First-principles data

## isolated Ti adatom on Ti(0001) biaxially stretched by 3%
DFT (PBEsol) results
distance to the nearest Ti atom (at the easiest hop's saddle): 2.51 Å
height above the clean surface's outermost atom (at the easiest hop's saddle): 1.82 Å
magnitude of its Hirshfeld spin moment (at the easiest hop's saddle): 1.05 μB